We ran r²SCAN on Cs₂SrGeO₄ in P2₁/c, monoclinic and found that its net moment is 0.00 μB per atom.

When rock-salt hafnium mononitride is calculated with the bands' velocities (r²SCAN, with PBEsol's spin-orbit correction), the plasma energy in r2SCAN, with any correction for spin-orbit coupling is 9.17 eV.

We ran PBEsol+DMFT at 600 K with no U on the anions on ferrous oxide (FeO) in Immm, orthorhombic (double counting: following, bands: pbesol, kelvin: 600, wavelength: 633) and found that its gap of the paramagnet in DMFT's optics is 1.0 eV, its reflectance at 633 nm by DMFT is 13 %, its absorption coefficient at 633 nm by DMFT is 0.2 per μm, its photon energy at which an insulator's absorption reaches 5 per μm by DMFT is 3.3 eV and its solar absorptance of a 200 nm film by DMFT is 9 %.

When Zr₂B₂N in R3̄m, rhombohedral is calculated with r²SCAN, the resistivity at 300 K of a square wire 8 nm wide in r2SCAN is 28.7 μΩ cm.

We ran r²SCAN on the (201̄) facet of boric oxide (B₂O₃) in Cm, monoclinic and found that its surface energy is 0.04 J/m². Experiment gives B2O3 (phase not stated) a mean surface energy of 0.096 J/m² (solid).

When MnCo₂Al₃ intermetallic in P4/mmm, tetragonal is calculated with r²SCAN, the net moment is 0.00 μB per atom.

We ran r²SCAN+rVV10 on Tl₂GeS₄ in P2₁/c, monoclinic and found that its energy of formation is -0.42 eV per atom.

We ran r²SCAN on gallium aluminum sulfide (GaAlS₃) in Cc, monoclinic and found that its shear modulus is 27 GPa and its Young's modulus is 65 GPa.

We ran r²SCAN on ScVCrGa intermetallic in F4̄3m, cubic and found that its density is 5.47 g/cm³, its energy above competing phases is 168 meV/atom, its cohesive energy is 3.95 eV/atom and its states at Fermi level is 1.18 per eV per atom.

When La₈Ti₂Nb₂W₁₂O₅₁ in P3̄, trigonal is calculated with r²SCAN, the energy of formation is -2.84 eV per atom.

We ran r²SCAN on samarium nickel germanide (SmNiGe₃) in Cmmm, orthorhombic and found that its shear modulus is 72 GPa and its Young's modulus is 176 GPa.

When BaZn2Ga2 in I4/mmm (spin-orbit: if heavy) is calculated with isotropic Eliashberg theory in r²SCAN, the superconducting temperature by isotropic Eliashberg theory in r2SCAN, with any correction for spin-orbit coupling is 1.6 K.